## YMgRh2Ge2 (P-3m1)
PET-OMat-S (machine-learned potential) results
heat of formation: -0.78 eV atom⁻¹

## PdPt5Cu2 (I4/mmm)
HSE06 hybrid DFT results
heat of formation: -0.11 eV atom⁻¹

## Cu2HgGeSSe3 (Cm)
HSE06 hybrid DFT results
heat of formation: -0.37 eV atom⁻¹

## PdPbF6 (R-3)
AM05 results
remark: doubtful: it includes the strain energy of another functional's geometry
heat of formation: -1.69 eV atom⁻¹

## Ag3AsSe4 (P-43m)
DFT (PBEsol) results
heat of formation: 0.01 eV atom⁻¹

## LaScIn2N4 (Cmmm)
PET-OMat-S (machine-learned potential) results
heat of formation: -0.62 eV atom⁻¹

## WRuCu2 (Cmcm)
BLYP results
remark: doubtful: it includes the strain energy of another functional's geometry
heat of formation: 0.24 eV atom⁻¹

## Sn2In2Te5 (P-3m1)
DFT-LDA results
heat of formation: -0.26 eV atom⁻¹

## Zn2TeSe (Cm)
HSE06 hybrid DFT results
heat of formation: -0.60 eV atom⁻¹

## monoclinic AlNbO4 (C2/m)
HSE06 hybrid DFT results
remark: doubtful: it includes the strain energy of another functional's geometry
heat of formation: -2.95 eV atom⁻¹

## Sc4As3Se (Pm-3m)
optB86b-vdW results
heat of formation: -1.53 eV atom⁻¹

## Y10ZnIn (I4/mmm)
SevenNet-0 (machine-learned potential) results
heat of formation: -0.15 eV atom⁻¹

## Ta2ZnGa3 (R-3m)
PET-MAD-S 1.6 (machine-learned potential) results
heat of formation: -0.16 eV atom⁻¹

## Cu3NbS3Se (R3m)
DFT (PBEsol) results
heat of formation: -0.60 eV atom⁻¹

## MoNiAl (Imma)
optB86b-vdW results
remark: doubtful: it includes the strain energy of another functional's geometry
heat of formation: -0.35 eV atom⁻¹

## TlLaF4 (P4/mmm)
MS2 results
remark: doubtful: it includes the strain energy of another functional's geometry
heat of formation: -3.21 eV atom⁻¹